First-principles data

When the S–Ge pair (neutral atoms, isolated) (lowest state found, classical two-body scattering using the repulsive portion of V(R), COM collision energy) is calculated with scalar-relativistic MP2 (remark: not checked against measurements), the momentum-transfer cross section at 100 eV is 3.35 Å², the momentum-transfer cross section at 300 eV is 1.95 Å², the momentum-transfer cross section at 1000 eV is 1.01 Å² and the momentum-transfer cross section at 3000 eV is 0.476 Å².

We ran ωB97M-V//r²SCAN+rVV10 on the reaction O-H* + SiMe2(NMe2)2 → O-SiMe2(NMe2)* + HNMe2 (SiMe2(NMe2)2 = bis(dimethylamino)dimethylsilane) on amorphous Al2O3 with 7.2 OH/nm² (1.11 nm² supercell) (remark: not checked against measurements; one patch of a glass that a learned potential made; the slab has a lower form) and found that its energy of the separated products relative to the separated reactants is -1.19 eV.

We ran LAK on r²SCAN geometries on an O atom (bonded to 1 In, 1 Ga and 2 Zn; 2.84 Å from the defect) at an O vacancy holding one H (charge +1; as H on metal; the missing O was bonded to 1 In, 1 Ga and 2 Zn; nearest metals Zn at 1.9 Å, In at 2.0 Å, Ga at 2.9 Å, Zn at 3.5 Å and Zn at 3.6 Å) in amorphous indium gallium zinc oxide with an atomic ratio of In:Ga:Zn = 5:1:6 (remark: such values missed their lab check; a learned potential made the glass; includes a lasting rearrangement of the glass) and found that its ¹⁷O QCC (C_Q) is 1.52 MHz.

When silicon dangling bond with two Si neighbors and one O neighbor, near the interface of a HfO2/SiO2 bilayer on Si(001) (0.5 Å into the Si from interface 4, the lower (001) face of Si against SiO2, total charge +1, reaction: Si-H + H on an anion → bare Si + H2) is calculated with HISS (remark: one path at one site in one model; the same calculation in HSE06 missed its lab check), the ETS − [E(DB⁰) + E(H2, gas) + E(h⁺ at Si VBM)] is 0.17 eV and the final-state energy relative to the isolated neutral dangling bond, gas-phase H2 and a hole at the Si VBM is -0.52 eV.

When dissociative electron attachment to gas-phase CHClI2 yielding Cl⁻ and CHI2 is calculated with B2GP-PLYP-D3(BJ)//ωB97X-D3(BJ) (remark: not checked against measurements), the thermochemical onset at 0 K is -0.45 eV.

We ran r²SCAN-D4//ωB97X-D3(BJ) on the gas-phase dissociative ionization e⁻ + nPrSH → CH2CH2SH⁺ (rearranged) + CH3 + 2 e⁻ (parent molecule: 1-propanethiol) (remark: not checked against measurements) and found that its thermochemical onset at 0 K is 10.16 eV.

We ran ωB97M-V//ωB97X-D3(BJ) (ωB97X-V for some structures) on the gas-phase oxidative addition Ru(PhEt) + CH3OH → RuH(CH3O)(PhEt) (PhEt: ethylbenzene) (remark: this method missed its lab check on activation energies) and found that its enthalpy of the singlet transition state relative to the separated reactants at 298 K is -1.3 kJ/mol.

When wurtzite Al0.67Sc0.33N with La on 16.7% of the cation sites ((0001) film at -1% biaxial strain, one quasi-random Al24Sc16La8N48 cell, uniform polarization reversal through the layered hexagonal structure) is calculated with r²SCAN+rVV10, the VTS per cation is 24.37 Å³, the saddle-point c/a ratio is 1.454 and the theoretical VBM–CBM gap (at the transition state) is 1.7 eV.

When *CH2NC(CH3)NC → *CHNC(CH3)NC + *H over Ru(0001) is calculated with harmonic transition-state theory on RPBE//rev-vdW-DF2, the log10(k1/s⁻¹), forward step, T = 200 °C is 10.5, the log10(k1/s⁻¹), forward step, T = 300 °C is 11.0, the log10(k1/s⁻¹), forward step, T = 400 °C is 11.3 and the log10 of the backward rate constant in site⁻¹ s⁻¹ at 300 °C and unit coverages is 7.7.

When a near-interface N dangling bond back-bonded to three Ga for Si3N4 on polar GaN faces (1.0 Å into the GaN from interface 2, the N face, (000-1), of GaN against Si3N4, total charge +1, reaction: N-H + H on an anion → bare N + H2) is calculated with HSE06 (remark: one path at one site in one model; the bonds that change differ from those named; the end was held apart, and is no minimum; the H2 is bound to the site; a lower spin state wasn't relaxed; not checked against measurements), the final-state energy relative to the isolated neutral dangling bond, gas-phase H2 and a hole at the GaN VBM is -0.61 eV.

When a Ni-for-C substitution (Ni_C) in tantalum hemicarbide (space group P-3m1, no. 164) is calculated with r²SCAN (remark: not checked against measurements), the solution energy of Ni relative to bulk Ni and diamond is 5.44 eV.

When indiffusion of atomic boron at the aluminum/nickel-terminated NiAl(110) surface (1.4 B atoms per nm², from the lowest-energy adsorption site to the lowest-energy subsurface site at depth ≤ 2.15 Å) is calculated with RPBE + harmonic transition-state theory on rescaled rev-vdW-DF2 geometries and vibrations (remark: not checked against measurements), the decadic logarithm of the 200 °C rate coefficient in s⁻¹ is 4.4, the decadic logarithm of the 300 °C rate coefficient in s⁻¹ is 5.9 and the decadic logarithm of the 400 °C rate coefficient in s⁻¹ is 6.9.